Computed values

Ba2Cu3AgO4 [C2/m, monoclinic] by DFT-r2SCAN => harmonic mean of the directional hole effective masses 1.044 m₀, max. Γ phonon freq. (computed cell) 621.6 1/cm, E_mix (ref. BaCu2O2 and BaAg2O2, both I41/amd) -4.000 meV per atom
K2Sb2SSe3 [P1, triclinic] by DFT-r2SCAN => harmonic mean of the directional hole effective masses 1.078 m₀
SrCaO4 [C2] by WC => harmonic mean of the directional hole effective masses 1.484 m₀
PbMgC2O6 [R-3, rhombohedral] by BLYP (remark: doubtful) => harmonic mean of the directional hole effective masses 3.441 m₀
AgAuAl2O4 [P-3m1, trigonal], m/n superlattice, m = 2, n = 2 by DFT-r2SCAN => harmonic mean of the directional hole effective masses 0.920 m₀
Cs2CaICl3 [Immm] by r²SCAN+D3(BJ) => harmonic mean of the directional hole effective masses 1.736 m₀, max. Γ phonon freq. (computed cell) 271.7 1/cm
Be2CdS2Se [Cmc2_1, orthorhombic] by DFT-PBEsol => harmonic mean of the directional hole effective masses 0.420 m₀, Hill shear modulus 38.25 GPa, modulus of elasticity (Hill average) 98.73 GPa, Poisson's ratio (Hill) 0.290, aggregate compressional wave velocity V_P 5.525 km s⁻¹
Sc2HfZrN2O4 [C2, monoclinic] by DFT-PBEsol => harmonic mean of the directional hole effective masses 0.972 m₀, Hill shear modulus 87.89 GPa, modulus of elasticity (Hill average) 229.0 GPa, Poisson's ratio (Hill) 0.302, aggregate compressional wave velocity V_P 7.104 km s⁻¹
Sn3SSe5 [P3m1] by GLLB-SC => harmonic mean of the directional hole effective masses 0.553 m₀
RbFeO6Cl [P312, trigonal] by LDA+U (remark: doubtful) => harmonic mean of the directional hole effective masses 2.046 m₀
Cs4BiAsSb4 [Fmm2, orthorhombic] by DFT-r2SCAN => harmonic mean of the directional hole effective masses 0.493 m₀
Y2TeSeF2 [C2/m, monoclinic] by DFT-PBEsol => harmonic mean of the directional hole effective masses 0.316 m₀, Hill shear modulus 25.23 GPa, modulus of elasticity (Hill average) 67.30 GPa, max. Γ phonon freq. (computed cell) 433.2 1/cm, E_mix (ref. YSeF and YTeF, both R-3m) 8.894 meV per atom, Poisson's ratio (Hill) 0.334
MgIn2GeN4 [I-4, tetragonal] by HLE17 (remark: doubtful) => harmonic mean of the directional hole effective masses 0.449 m₀
CaSnWO6 [P312, trigonal] by DFT-r2SCAN (remark: doubtful) => harmonic mean of the directional hole effective masses 4.030 m₀
Rb2AgIrCl6 [P-3m1, trigonal] by SCAN => harmonic mean of the directional hole effective masses 2.095 m₀
CaPbMo2O8 [I-4, tetragonal] by DFT (LDA) => harmonic mean of the directional hole effective masses 1.655 m₀, E_mix (ref. PbMoO4 and CaMoO4, both I41/a) 8.304 meV per atom
BaCaCdO3 [Cmcm, orthorhombic] by DFT (LDA) => harmonic mean of the directional hole effective masses 1.841 m₀
MgSbSe2Br [C2/m, monoclinic] by DFT-r2SCAN => harmonic mean of the directional hole effective masses 1.571 m₀
MgCd2ZnSe4 [R3m, rhombohedral] by WC => harmonic mean of the directional hole effective masses 0.263 m₀
Sn2Pb3SeTe4 [R3m, rhombohedral] by TASK (remark: doubtful) => harmonic mean of the directional hole effective masses 0.126 m₀
Au2CaSnSe2Te2 [C2, monoclinic] by rev-vdW-DF2 (remark: doubtful: it relaxed to a cell whose proportions differ from the given one's by over 8%) => harmonic mean of the directional hole effective masses 0.541 m₀
Rb3NbSe4 [I-43m] by DFT-PBEsol => harmonic mean of the directional hole effective masses 1.166 m₀
Li3AsO4 [I-42m] by GAM (remark: doubtful) => harmonic mean of the directional hole effective masses 9.136 m₀
Tl2SCl4IBr [I4mm] by DFT (LDA) => harmonic mean of the directional hole effective masses 0.556 m₀
RbAgSnCl6 [P312, trigonal] by DFT (LDA) (remark: doubtful) => harmonic mean of the directional hole effective masses 4.402 m₀
NaK2P [Fm-3m, cubic] by r²SCAN+D3(BJ) (remark: doubtful) => harmonic mean of the directional hole effective masses 2.767 m₀
Rh2SbAsSe2 [P2_1, monoclinic] by DFT-r2SCAN => harmonic mean of the directional hole effective masses 0.359 m₀, max. Γ phonon freq. (computed cell) 264.8 1/cm, E_mix (ref. RhSbSe and RhAsSe, both P213) 26.29 meV per atom
Rb2PbZnF6 [Fm-3m] by DFT (LDA) => harmonic mean of the directional hole effective masses 0.839 m₀
CsRbLi4F6 [Cmmm, orthorhombic] by DFT-PBEsol (remark: doubtful) => harmonic mean of the directional hole effective masses 1.343 m₀
TlAlPAs [R3m, rhombohedral] by DFT-r2SCAN => harmonic mean of the directional hole effective masses 0.089 m₀
YInP2O8 [I-4m2, tetragonal] by TASK => harmonic mean of the directional hole effective masses 2.869 m₀
Ba2CdTe2F2 [P-4m2, tetragonal] by DFT-PBEsol => harmonic mean of the directional hole effective masses 0.598 m₀, Hill shear modulus 20.62 GPa, modulus of elasticity (Hill average) 53.29 GPa, C11 81.88 GPa, C12 23.38 GPa